Computed values

We ran BEEF-vdW on Rh5Ta3 (space group Cmmm, orthorhombic) (biaxially strained by -1.6% in the (001) plane) and found that its density of states within about 0.2 eV of the Fermi level is 0.862 states/eV per atom, its energy relative to the unstrained cell is 6.574 meV/atom and its mean in-plane stress, positive in tension is -4.224 GPa.